Simulation summary

* AsH3 on an otherwise clean Mo(110) surface, coverage 0.89 per nm², reacted: split into As (on Mo) and 3 × H (on Mo), 3 As-H bonds opened: r2SCAN+rVV10 (remark: this method missed its lab check; other products may be lower) reactive adsorption energy from the gas (negative if exothermic) -5.38 eV
* Σ5 (310)[001] symmetric tilt grain boundary in diamond-cubic Ge: r²SCAN (remark: not checked against measurements) interfacial energy of the grain boundary 0.327 J/m², GB excess volume per unit area 0.15 Å